First-principles data

[HSE06-D3(BJ)//r2SCAN+rVV10] otherwise clean GaAs(001)-c(4×4)α, reaction H2(g) + CH3* → H* + CH4(g) (exchange with a surface group; the molecule's H atom bonds to the surface group's C atom, and the rest of the molecule stays on the surface) at a surface Ga atom, a neighbouring As bears H, the dimer is the middle one of its block, 1.28 nm² cell (remark: not checked against measurements): activation barrier (from the adsorbed state) = 1.91 eV, transition-state energy (relative to the separated reactants) = 1.84 eV, reverse barrier (from the adsorbed products) = 2.34 eV